{"compound": "Sr₃GeO", "space_group": "Pnma, orthorhombic", "system": "(001) surface, 10.6 Å film", "method": "DFT-r2SCAN", "electron affinity [eV]": 1.71}
{"compound": "KLiZnO₂", "space_group": "C2/m, monoclinic", "system": "(100) surface, 9.3 Å film", "method": "PBEsol+U", "electron affinity [eV]": 1.27}
{"compound": "Na₂LiCoH₆", "space_group": "P-3m1, trigonal", "system": "(11-20) surface, 10.0 Å film", "method": "DFT-PBEsol", "electron affinity [eV]": 2.82}
{"compound": "Ag₂TlAsS₄", "space_group": "I222, orthorhombic", "system": "(010) surface, 6.8 Å film", "method": "HISS", "electron affinity [eV]": 3.42}
{"compound": "CoGeTe", "space_group": "Pbca, orthorhombic", "system": "(001) surface, 11.0 Å film", "method": "DFT-r2SCAN", "electron affinity [eV]": 4.75}
{"compound": "TeSe₂", "space_group": "C2, monoclinic", "system": "freestanding sheet, 5 layers", "method": "rVV10", "electron affinity [eV]": 4.45}
{"compound": "KNa₂VSe₄", "system": "(100) thin film, about 11 Å thick (on the ordered crystal's own axes), with Te for the outermost Se", "method": "DFT-PBEsol", "electron affinity [eV]": 4.78}
{"compound": "Ca₃VN₃", "space_group": "Cmcm, orthorhombic", "system": "(001) surface, 7.5 Å film", "method": "HISS", "electron affinity [eV]": 2.52}
{"compound": "Rb2AgRhCl6", "space_group": "P-3m1", "system": "(10-10) surface, 12.0 Å film", "method": "DFT (LDA)", "electron affinity [eV]": 3.72}
{"compound": "platinum(IV) sulfide (PtS₂)", "system": "freestanding sheet", "method": "DFT-r2SCAN", "electron affinity [eV]": 4.60}
{"compound": "BeZnS₂", "space_group": "Cm, monoclinic", "system": "(010) surface, 9.0 Å film", "method": "DFT-PBEsol", "electron affinity [eV]": 3.62}
{"compound": "InBiSe₂", "space_group": "R3m, rhombohedral", "system": "(11-20) surface, 6.3 Å film", "method": "DFT-HSE06", "electron affinity [eV]": 3.63}
{"compound": "FrCdP", "space_group": "P4/nmm, tetragonal", "system": "(100) surface, 11.2 Å film", "method": "mBEEF", "electron affinity [eV]": 2.60}
{"compound": "C3A (Ca₃Al₂O₆)", "space_group": "I4/mmm, tetragonal", "system": "(101) surface, 10.8 Å film", "method": "DFT-HSE06", "electron affinity [eV]": 1.65}
{"compound": "Pb4O2SBr2", "space_group": "C2/m", "system": "(010) surface, 8.1 Å film", "method": "mBEEF", "electron affinity [eV]": 3.04}
{"compound": "Hf3S2SeTe3", "space_group": "Cm", "system": "sheet, 1 layer", "method": "HSE06+D3(BJ)", "remark": "doubtful", "electron affinity [eV]": 4.65}